Calculated properties

Calculations on a P_N-V_N pair in wurtzite GaN (space group P63mc) (charge 0, spin 1/2, about Cs symmetry, nucleus: Ga with 4 N at 1.94 to 1.96 Å, 5.57 Å from the atom with the most spin, mean of 2 alike) with HSE06 yield a CQ(⁶⁹Ga) of 5.49 MHz, a ηQ of 0.28, a net unpaired spin inside the atomic Voronoi polyhedron of 0.005 electrons, a Ns↑ − Ns↓ in the atom's PAW sphere of 0.002 electrons, a site-projected net spin of p character (PAW sphere) of 0.002 electrons and a d contribution to the site's PAW-sphere spin magnetisation of 0.001 electrons.